Calculations on Ga6As3PSb2 [P1] with HSE06@PBE yield a calculated electronic band gap of 0.95 eV.